Simulation summary

r2SCAN+rVV10 on rescaled rev-vdW-DF2 geometries run on substitutional Sb on one Si site 1.5 Å below the Si-terminated IrSi(011) surface, indices refer to a cell with b < a < c (remark: the same calculation in rev-vdW-DF2 missed its lab check on pure metals; metastable, as the impurity lies lower away from the site) finished: E_form(Sb_Si) with respect to SbH3(g) − 3/2 H2(g) and solid Si = 0.21 eV
r2SCAN+rVV10 on rescaled rev-vdW-DF2 geometries run on Ga_Al in NiAl(110) (Al/Ni-terminated, site depth 4.2 Å) (remark: the same calculation in rev-vdW-DF2 missed its lab check on pure metals) finished: E_form(Ga_Al) with respect to GaH3(g) − 3/2 H2(g) and solid Al = -0.99 eV
r2SCAN+rVV10 on rescaled rev-vdW-DF2 geometries run on substitutional Sb impurity at a lattice site 4.6 Å beneath the (10-10) surface of Ru (remark: the same calculation in rev-vdW-DF2 missed its lab check on pure metals) finished: E_form(Sb_Ru) with respect to SbH3(g) − 3/2 H2(g) and solid Ru = -0.44 eV
r2SCAN+rVV10 on rescaled rev-vdW-DF2 geometries run on substitutional Sb at the Mo site 3.1 Å below the Si-terminated (112) surface of tetragonal MoSi2 (remark: the same calculation in rev-vdW-DF2 missed its lab check on pure metals; metastable, as a structure with a displaced host atom lies lower) finished: E_form(Sb_Mo) with respect to SbH3(g) − 3/2 H2(g) and solid Mo = 3.76 eV, energy of the impurity at this site relative to the same kind of site 5.0 Å deep (negative means more stable here) = -1.06 eV
BEEF-vdW on rescaled rev-vdW-DF2 geometries run on single Mg-for-Si substitution 0.6 Å beneath the terminating Ni layer of δ-Ni2Si(100), indices refer to a cell with b < a < c (remark: the same calculation in rev-vdW-DF2 missed its lab check on pure metals; the clean slab may be magnetic) finished: formation energy of substitutional Mg on the Si site (referenced to the elemental solids) = 1.26 eV
rev-vdW-DF2 run on As in place of one Nb atom 3.3 Å below the Si-terminated NbSi2(10-12) surface (remark: this method missed its lab check on pure metals; metastable, as a structure with a displaced host atom lies lower) finished: E_form(As_Nb) with respect to AsH3(g) − 3/2 H2(g) and solid Nb = 3.03 eV
BEEF-vdW on rescaled rev-vdW-DF2 geometries run on substitutional C at the Ta site 1.2 Å below the Si-terminated TaSi2(10-12) surface, C moves off-site on relaxation (remark: the same calculation in rev-vdW-DF2 missed its lab check on pure metals; metastable, as the impurity lies lower away from the site) finished: substitution energy E_subst with CH4 gas minus 2 H2 as the C source and solid Ta as the Ta sink = 4.72 eV
RPBE on rescaled rev-vdW-DF2 geometries run on substitutional Cl on one Sc site 2.6 Å below the Sc-terminated ScSi(010) surface, axes c < a < b, Cl relaxes off the site (remark: the same calculation in rev-vdW-DF2 missed its lab check on pure metals; run without spin, though it may be magnetic; a whole plane shifted sideways, so it may depend on the slab's size) finished: E_f(Cl_Sc) vs. HCl(g) − 0.5 H2(g) and solid Sc = 4.01 eV
BEEF-vdW on rescaled rev-vdW-DF2 geometries run on Al in place of one Ir atom 0.3 Å below the Al/Ir-terminated IrAl(110) surface (remark: the same calculation in rev-vdW-DF2 missed its lab check on pure metals) finished: formation energy of substitutional Al on the Ir site (referenced to the elemental solids) = 0.39 eV, energy of the impurity at this site relative to the same kind of site 4.4 Å deep (negative means more stable here) = -1.51 eV
RPBE on rescaled rev-vdW-DF2 geometries run on substitutional fluorine impurity on a host site 0.7 Å below the stepped (321) face of molybdenum, F moves off-site on relaxation (remark: the same calculation in rev-vdW-DF2 missed its lab check on pure metals; metastable, as the impurity lies lower away from the site) finished: E_f(F_Mo) vs. HF(g) − 0.5 H2(g) and solid Mo = 0.32 eV, energy of the impurity at this site relative to the same kind of site 4.0 Å deep (negative means more stable here) = -3.73 eV
PBEsol on r2SCAN geometries run on Sn on Ti's site in amorphous TiSi, mean over sites (remark: not checked against measurements; a learned potential made the glass) finished: substitution energy relative to bulk Sn and bulk Ti = 1.81 eV
BEEF-vdW on rescaled rev-vdW-DF2 geometries run on one Ru atom filling a single Si vacancy in the top atomic layer of the Si-terminated (011) facet of PtSi, cell edges b₀ < a₀ < c₀, Ru sits off the site in the optimized structure (remark: the same calculation in rev-vdW-DF2 missed its lab check on pure metals) finished: formation energy of substitutional Ru on the Si site (referenced to the elemental solids) = 1.99 eV, energy of the impurity at this site relative to the same kind of site 5.1 Å deep (negative means more stable here) = -0.33 eV
rev-vdW-DF2 run on ferromagnetic Ni(111) slab with one Ga-for-Ni substitution 4.0 Å below the surface (remark: this method missed its lab check on pure metals) finished: formation energy of substitutional Ga on the Ni site relative to GaH3(g) − 3/2 H2(g) and ferromagnetic Ni(s) = -2.46 eV
RPBE on rescaled rev-vdW-DF2 geometries run on substitutional Br impurity at a lattice site 3.9 Å beneath the (100) surface of Pd (remark: the same calculation in rev-vdW-DF2 missed its lab check on pure metals) finished: E_f(Br_Pd) vs. HBr(g) − 0.5 H2(g) and solid Pd = 1.89 eV
r2SCAN+rVV10 on rescaled rev-vdW-DF2 geometries run on substitutional Hf impurity at a lattice site 5.2 Å beneath the (110) surface of Rh (remark: the same calculation in rev-vdW-DF2 missed its lab check on pure metals) finished: formation energy of substitutional Hf on the Rh site (referenced to the elemental solids) = -2.68 eV
rev-vdW-DF2 run on Cl_Co in CoSi2(110) (Co/Si-terminated, site depth 1.9 Å) (remark: this method missed its lab check on pure metals; metastable, as the impurity lies over 1 eV lower away from the site) finished: ΔE_sub for μ(Cl) = E(HCl gas) − ½ E(H2 gas) and μ(Co) = E(FM solid Co) = 3.49 eV, energy of the impurity at this site relative to the same kind of site 3.8 Å deep (negative means more stable here) = -0.21 eV